Calculated properties

ordered BaMg2In1.5Ga0.5 (space group C222, no. 21), substitutional Zn impurity at the In site (ZnIn) (4-fold site), substituted fraction x = 1/9
functional: HSE06
substitution energy E_sub: 0.50 eV